trigonal Sn2SiS3Se3 (space group No. 156), at the lattice parameters of Sn2GeS3Se3; DD-r2SCANH; computed minimum vertical band gap: 2.008 eV
orthorhombic CaSe2 (space group No. 63); DFT (r2SCAN); ΔEf: -1.34 eV atom⁻¹
Ga5N3As2 (space group R3m), on the lattice of Ga5N3P2; DFT (r2SCAN); density of electronic states g(E) within roughly 0.2 eV on either side of the Fermi level: 0.046 states/eV per atom
cubic Cs2SrHgCl6 (space group No. 225); DFT (r2SCAN); computed minimum vertical band gap: 3.574 eV
trigonal W2TiSe4Te2 (space group No. 156); rVV10; ΔEf: -0.41 eV atom⁻¹
Ca2Ga3 (space group Immm), on the lattice of Ca2Al3; HISS; density of electronic states g(E) within roughly 0.2 eV on either side of the Fermi level: 0.447 states/eV per atom
monoclinic BaSr4O5 (space group No. 12); r2SCAN+D3(BJ); computed E_gap: 3.41 eV
tetragonal CuGa3Sb2Se2 (space group No. 115); hybrid DFT (HSE06); stiffness matrix element C13: 43.06 GPa; stiffness matrix element C33: 80.67 GPa; stiffness matrix element C44: 39.90 GPa; VRH Poisson's ratio: 0.268; polycrystalline P-wave velocity: 4.266 km/s; polycrystalline transverse sound velocity: 2.403 km/s
hexagonal LiIBr2 (space group No. 194); BEEF-vdW; computed minimum vertical band gap: 0.765 eV
stannite Cu2HgSiTe4, [100] axis strained uniaxially by +1.6%; DFT-LDA; volume: 27.1 A^3/atom
monoclinic Ba2SrNiO4 (space group No. 15); hybrid DFT (HSE06); ΔEf: -2.29 eV atom⁻¹
tetragonal MgHfZrPd (space group No. 99); hybrid DFT (HSE06); volume: 20.0 A^3/atom